compound & space group & system & method & remark & result & measured \\
\hline
HfTi5N6 & P2/m & neutral Ti vacancy (site 3 of 3), 24-atom cell, from the pure elements & LAK & doubtful: it includes the strain energy of another functional's geometry & defect formation energy 2.23 eV & - \\
Ru2Pt2NiAl5 & P4mm & (110) surface, 6.5 Å film & MACE-MPA-0 (machine-learned potential) & - & surface energy 1.56 J/m² & - \\
CrSi₂ (0001) surface & No. 181 & 6.3 Å thick film & GGA-PBEsol & - & work function 4.34 eV & CrSi2 (P6222): work function 3.7 eV \\
Ge₂SiC (11-20) surface & No. 160 & 5.3 Å thick film & DFT-LDA & - & surface energy 1.12 J/m² & - \\
HfTiO₄ (010) surface & No. 7 & 10.0 Å thick film & GGA-PBE & - & mean distance to the nearest neighbour 1.894 Å; distance between the film's outermost nuclei 9.421 Å; shortest distance between two atoms 1.772 Å & - \\
CoNiF4 & Cmmm & (010) surface, 6.7 Å film & GGA-PBE & - & net moment 0.83 μB per atom & - \\
In2GaAlO6 & P-6m2 & neutral O vacancy (next to 1 Ga and 3 In), 30-atom cell, from the pure elements & SevenNet-0 (machine-learned potential) & - & defect formation energy 4.37 eV & - \\
Cs₂PbO₃ & No. 63 & N_O defect (3-fold site), 16.7% N-doped & DFT-LDA & - & net spin moment of the cell 1 μB; largest spin moment on one atom 1.036 μB & - \\
Ru₂GaAl (110) surface & No. 123 & 6.3 Å thick film & WC & - & density of states within about 0.2 eV of the Fermi level 0.997 states/eV per atom & - \\
antifluorite Li₂Te & No. 225 & - & r2SCAN+D3(BJ) & doubtful: it includes the strain energy of another functional's geometry & energy of formation -1.21 eV per atom & formation enthalpy -1.2287 eV/atom (298.15 K) \\
PbSnO₂Cl₂ & No. 7 & sheet, 2 layers thick & optB88-vdW & - & ionization potential 7.16 eV & - \\
Sn₂S₃Se & No. 6 & sheet, 3 layers thick & HSEsol & doubtful & electron affinity 5.08 eV & - \\